First-principles data

rev-vdW-DF2 run on CH2CH* on CH3C-precovered Ir(111), 3.9 CH3C nm⁻², cell cross-section 1.03 nm^2 finished: closest C(ads)–Ir(surf) contact = 2.07 Å, intra-adsorbate C–H bond length = 1.10 Å, r(C–C) within the adsorbate = 1.48 Å